DFT results

1. TlAsTe$_{2}$ in R3m: DFT-HSE06 calculated E$_{g}$ (direct) 0.995 eV
2. Zn2SnSiN4 in Pmn21, (010) surface, 11.2 Å film: DFT-HSE06 calculated E$_{g}$ (direct) 2.496 eV